Q: What does r²SCAN give for the (001) surface plane of Ca1 O6 Sc4 (Cmcm, no. 63)?
A: The work function φ is 2.88 eV.

Task: estimate the LDA result for the (0001) surface plane of F2 N8 Y6 Zr3 (R-3m, no. 166).
Answer: work function φ 3.22 eV